DFT results

| Formula | System | Functional | Remark | ¹⁷O quadrupole coupling constant (C_Q) [MHz] |
|---|---|---|---|---|
| a-InGaZnO4 (cooling rate 270 K/ps) | O atom (bonded to 2 In and 1 Zn; 3.01 Å from the defect) at interstitial H (charge -1; as a hydroxyl; nearest metals Ga at 2.5 Å, Zn at 2.6 Å, Ga at 2.6 Å, In at 2.8 Å and Ga at 3.0 Å) | HSE06 on r2SCAN geometries | such values missed their lab check; a learned potential made the glass; metals trap two of the electrons, and in HSE06 such forms are almost never as stable as charge +1; includes a lasting rearrangement of the glass | 3.95 |